Calculated properties

HfTiS3Se (Cm)
functional: r2SCAN+rVV10
calculated band gap: 0.44 eV

In4NP2Sb (P3m1, no. 156), P3m1 configuration, 40% heteroatomic pairs
functional: DFT (r2SCAN)
average DOS within approximately ±0.4 eV of the Fermi level: 0.102 states/eV per atom

intermetallic Zr4TiAl3 (Fmmm, no. 69)
functional: optPBE-vdW
remark: doubtful
heat of formation: -0.33 eV per atom

HfNbF6 (Fm-3m), +0.5% biaxial strain in the (111) plane
functional: DFT-LDA
average DOS within approximately ±0.2 eV of the Fermi level: 1.260 states/eV per atom

SnMo2Se4Te2 (P3m1, no. 156)
functional: TASK
average DOS within approximately ±0.2 eV of the Fermi level: 0.178 states/eV per atom

intermetallic Fe9Al8In4 (P1, no. 1), (100) in-plane biaxial strain of +1.5%
functional: hybrid DFT (HSE06)
average DOS within approximately ±0.4 eV of the Fermi level: 0.226 states/eV per atom
spin polarization near EF: -15.51 %
maximum local spin moment: 2.810 μ_B

Mg3Hg4Se2Te5 (R3m, no. 160), uniaxially strained by +1.6% along [0001]
functional: BEEF-vdW
strain-induced change in total energy: 1.234 meV/atom
applied uniaxial stress (σ > 0 for tension): 0.724 GPa

magnesium lanthanum tantalum oxide Mg2LaTaO6 (R-3, no. 148)
functional: SevenNet-l3i5 (machine-learned potential)
K0: 140 GPa

HgSbP (R3m, no. 160)
functional: DFT-LDA
remark: without LO-TO splitting
highest phonon wavenumber at q = 0 (without LO–TO splitting): 272 1/cm

strontium iron niobium oxide Sr2FeNbO6 (C2/m, no. 12), uniaxially strained by +1.2% along [010]
functional: MS-PBEl
remark: not the ground state
net magnetic moment μ: 0.10 Bohr magnetons per atom

Sr2MnWO6 (P21/c), +2.4% biaxial strain in the (100) plane
functional: hybrid DFT (HSE06)
remark: not the ground state
calculated band gap: 2.81 eV

lanthanum platinum antimonide La2PtSb2 (P6_3/mmc, no. 194)
functional: SevenNet-l3i5 (machine-learned potential)
volume per atom: 29.8 Å^3/atom

WAlSe4 (C2/m)
functional: DFT (PBEsol)
reflectivity at 589 nm: 41.04 %
optical extinction coefficient at a wavelength of 589 nm: 2.049
index of refraction at 193 nm: 1.839
optical extinction coefficient at a wavelength of 193 nm: 2.320

Ba2SrAl2SnS9 (P-3m1)
functional: optB88-vdW
average DOS within approximately ±0.4 eV of the Fermi level: 0.554 states/eV per atom

manganese gallium bismuth oxide MnGa2BiO8 (Cmmm, no. 65)
functional: DFT (r2SCAN)
heat of formation: -1.53 eV per atom

hexagonal WC (P-6m2)
functional: WC
average DOS within approximately ±0.2 eV of the Fermi level: 0.149 states/eV per atom